First-principles data

r2SCAN+rVV10 gives pseudomorphic Ir on Au(110) (remark: this method missed its lab check on wetting; two layers have merged into one denser, buckled layer) a formation energy per atom of monolayer 3 relative to the unstrained bulk metal of 0.56 eV.